Computed values

| formula | space group | system | method | remark | result |
|---|---|---|---|---|---|
| tantalum | Im-3m | substitutional Mo on the Ta site at the 1/2⟨111⟩ screw dislocation, b = 1/2⟨111⟩, ξ ∥ ⟨111⟩, defect repeated periodically every 8.5 Å along the line | GGA-PBEsol | - | distance from Mo to its nearest atom (at the core) 2.72 Å; Löwdin charge of Mo (at the core) 0.09 e; distance of its best site from the core's centre 5.8 Å; excess Voronoi volume of its best site in the clean core -0.3 % |
| Mo_i in amorphous Al3O3N | - | q = +1, average of the lowest-energy sites of the cells | r²SCAN | this method missed its lab check; a learned potential made the glass | distance from Mo to its nearest atom 2.16 Å |